Calculated properties

Within DD-PBE0 on HSE06 geometries, P on C's site next to P on Si's site in 4H-SiC (space group P63mc) (4H polytype, charge +1, spin 1/2, on the hexagonal site of C and the quasi-cubic site of Si, about Cs symmetry) (remark: this charge is never the stable one) is found to have a N↑ − N↓ summed over all C atoms of 0.27 electrons, a N↑ − N↓ summed over all P atoms of 0.34 electrons and a N↑ − N↓ summed over all Si atoms of 0.40 electrons.